[r2SCAN+rVV10] planar-constrained hexagonal h-AlN with 4.17% of the cations replaced by Zn and 4.17% by Si, zero pressure, one Al44Zn2Si2N48 SQS: effective coordination number of N = 4.6, mean bond length of N = 1.940 Å
[DFT (PBEsol)] defect pyrochlore BiAlO3, fully relaxed (remark: not checked against measurements; the defect-pyrochlore cell's phonons weren't tested): energy relative to the perovskite phase = 540.1 meV per formula unit